{"compound": "alpha-Al₂O₃", "system": "Vac(Al)–Cl(O) complex, charge -1, spin 1/2, about C1 symmetry, nucleus: Al with 6 O at 1.85 to 1.97 Å, 3.01 Å from the atom with the most spin", "method": "PBEsol on HSE06 geometries", "remark": "the isotropic part lacks core polarization", "²⁷Al Fermi contact coupling A_iso [MHz]": -3.19, "²⁷Al anisotropic hyperfine constant b (A∥ = a + 2b) [MHz]": 0.48}